Simulation summary

With HSE06 hybrid DFT, we obtain for In3GaAs3Sb (space group Pmm2) a formation enthalpy of -0.31 eV per atom. With DFT-LDA, we obtain for Zn2MgSeTe2 (space group P3m1) a harmonic average of the effective mass of holes over crystal directions of 0.242 m_e, a shear modulus (VRH average) of 20.80 GPa, a Young's modulus (Voigt–Reuss–Hill average) of 55.13 GPa, an elastic stiffness coefficient c11 of 84.11 GPa and an elastic stiffness coefficient c12 of 36.48 GPa. With HSE06 hybrid DFT, we obtain for Ga2Fe2RhCo3 (space group Fmmm) an E_mix (ref. Co2FeGa and Rh2FeGa, both P4/mmm) of -26.85 meV/atom, a Hill-averaged Poisson ratio of 0.244, a longitudinal sound speed in the polycrystalline material of 5.665 km s⁻¹, a speed of sound (shear waves, polycrystal) of 3.295 km s⁻¹ and a ΘD (elastic) of 467.4 K. With AFQMC, we obtain for CS2 (space group C2/c) a cohesive energy of 4.202 eV per atom. Calculations on ZnSn2PbS4 (space group Cm) (+1.5% biaxial strain in the (100) plane) with r2SCAN meta-GGA yield a volume per atom of 26.0 Å³/atom. With DFT (PBEsol), we obtain for CdMgS2 (space group R3m) a formation enthalpy of -1.01 eV per atom. With PBEsol+SOC, we obtain for Pd2ZrCa (space group P4/mmm) a theoretical bandgap of 0.00 eV. With DFT-LDA, we obtain for ZrSnNa2Se2S2 (space group P2/m) a largest normal-mode wavenumber at the simulation cell's Brillouin-zone center of 275.2 cm-1.